Crystal & Case & Theory & Remark & Result \\
\hline
amorphous HfO2 with 6.7 OH/nm² & reaction O-H* + Hf(OiPr)4 → O-Hf(OiPr)3* + iPrOH (Hf(OiPr)4 = tetraisopropoxohafnium) at a full inhibitor layer of (dimethylamino)trimethylsilane (bound by SiMe3(NMe2) + H* → SiC3H9* + C2H7N; 2.5 per nm²), 1.19 nm² supercell & r²SCAN+rVV10 & not checked against measurements; a surface atom is drawn up, over an unknown barrier; one patch of a glass that a learned potential made & energy change of reaction from isolated reactants to adsorbed products -0.40 eV; reaction energy from the separated reactants to the separated products 0.34 eV \\
clean copper (111) surface & reaction Ru(EtCp)(dmpd) → C14H19Ru* + H* (by C-H scission; Ru(EtCp)(dmpd) = (2,4-dimethylpentadienyl)(ethylcyclopentadienyl)ruthenium) at a full inhibitor layer of 3-hexyne (bound by hexyne → C6H9* + ½ H2; 2.7 per nm²), less one molecule per cell,, 1.48 nm² supercell & optB88-vdW//r²SCAN+rVV10 & not checked against measurements; the inhibitors move aside, over an unknown barrier & energy change of reaction from isolated reactants to adsorbed products -0.03 eV \\
Cu2O(100) with 5.6 bridging OH per nm² (a model of copper's native oxide), carrying the product of O-H* + Mo(NtBu)2(NMe2)2 → O-Mo(NtBu)2(NMe2)* + HNMe2 & reaction Mo(NtBu)2(NMe2)* + H2 → MoH(NtBu)(NHtBu)(NMe2)*, 1.43 nm² supercell & optB88-vdW//r²SCAN+rVV10 & not checked against measurements & energy change of reaction from isolated reactants to adsorbed products 0.34 eV \\
bare amorphous Al2O3 & reaction Ru(tmm)(CO)3 → RuC7H6O3* (in which its C bonds to the surface's O; Ru(tmm)(CO)3 = tricarbonyl(trimethylenemethane)ruthenium), 1.11 nm² cell & optB88-vdW//r²SCAN+rVV10 & not checked against measurements; one patch of a glass that a learned potential made & energy change of reaction from isolated reactants to adsorbed products -1.04 eV \\
Si0.5Ge0.5(100), with OH on each dimer's Si and H on its Ge, on alternate sides of the row & reaction Ge-H* + MoOCl4 → Ge-Cl* + MoHOCl3, 1.22 nm² cell & HSE06-D3(BJ)//r²SCAN+rVV10 & not checked against measurements; its electronic state is in doubt; one random arrangement of the alloy & energy change of reaction from isolated reactants to adsorbed products -1.01 eV; desorption energy of the gaseous by-product 0.58 eV \\
amorphous SiO2 with 4.1 OH per nm² & reaction O-[C4H12NSi]* + Mo(NMe2)4 → O-Mo(NMe2)3* + [C4H12NSi]NMe2 (Mo(NMe2)4 = tetrakis(dimethylamido)molybdenum) at a full inhibitor layer of bis(dimethylamino)dimethylsilane (bound by SiMe2(NMe2)2 + H* → SiC4H12N* + C2H7N; 2.1 per nm²), less one molecule per cell,, 1.45 nm² cell & HSE06-D3(BJ)//r²SCAN+rVV10 & not checked against measurements; one patch of a glass that a learned potential made; the reference layer relaxed to a lower form; the slab has a lower form & energy change of reaction from isolated reactants to adsorbed products 0.27 eV; reaction energy from the separated reactants to the separated products 0.80 eV \\
bare TiN(100) surface & reaction TiI4 → TiI3* + I* at a full inhibitor layer of aniline (bound by aniline → C6H6N* + ½ H2; 4.5 per nm²), less one molecule per cell,, 1.78 nm² supercell & rev-vdW-DF2//r²SCAN+rVV10 & not checked against measurements & energy change of reaction from isolated reactants to adsorbed products -0.76 eV \\
clean (111) face of CoSi2 exposing a Si-Co-Si triple layer & reaction MoCl5 → MoCl4* + Cl* at a full inhibitor layer of (dimethylamino)trimethylsilane (bound by SiMe3(NMe2) → SiC5H14N* + H*; 2.7 per nm²), less one molecule per cell,, 1.10 nm² supercell & r²SCAN+rVV10 & not checked against measurements & energy change of reaction from isolated reactants to adsorbed products -2.98 eV \\
clean tungsten (110) surface & reaction [C4H9S]* + W(CO)6 → [C4H9S]W(CO)5* + CO at a full inhibitor layer of butanethiol (bound by BuSH → C4H9S* + ½ H2; 6.1 per nm²), less one molecule per cell,, 1.48 nm² supercell & optB88-vdW//r²SCAN+rVV10 & not checked against measurements; the reference layer relaxed to a lower form & reaction energy from the separated reactants to the separated products 0.32 eV \\
amorphous WO3 with an OH density of 4.1 nm⁻², as a model of native W oxide & reaction Mo(PhEt)2 → Mo(PhEt)* + PhEt (Mo(PhEt)2 = bis(ethylbenzene)molybdenum), 1.46 nm² supercell & HSE06-D3(BJ)//r²SCAN+rVV10 & not checked against measurements; its electronic state is in doubt; one patch of a glass that a learned potential made & reaction energy from the separated reactants to the separated products -0.82 eV \\
hydroxylated h-La2O3(0001) with 10.0 OH nm⁻² & reaction O-H* + HfCl4 → O-HfCl3* + HCl at a full inhibitor layer of butanethiol (bound by BuSH + OH* → C4H9S* + H2O; 5.8 per nm²), 1.20 nm² supercell & rev-vdW-DF2//r²SCAN+rVV10 & not checked against measurements; other bonds change too; the slab has a lower form; the surface has many forms, and lower ones may exist & reaction energy from the separated reactants to the separated products 1.44 eV \\
native oxide of molybdenum, modeled as amorphous MoO3 with 4.1 OH per nm² & reaction Ru(EtCp)2 → C14H17Ru* + H* (by C-H scission; Ru(EtCp)2 = bis(ethylcyclopentadienyl)ruthenium) at a full inhibitor layer of pyridine (bound by pyridine → C5H4N* + H*; 2.0 per nm²), 1.46 nm² supercell & r²SCAN+rVV10 & not checked against measurements; a structure isn't fully relaxed; its electronic state is in doubt; one patch of a glass that a learned potential made & energy change of reaction from isolated reactants to adsorbed products 1.38 eV \\